| Compound | Symmetry | Method | Remark | Energy of mixing ΔE$_{mix}$ (reference states: ScInAlN$_3$ and ScInGaN$_3$, both in space group Cm) [meV per atom] |
|---|---|---|---|---|
| Sc$_2$In$_2$AlGaN$_6$ | Cm | PBEsol | doubtful: the cell and its end members may not have kept one structure | 2.873 |